Simulation summary

[PBE+D3(BJ)] Cu2InAlO4 (P-3m1): calculated smallest direct gap = 1.375 eV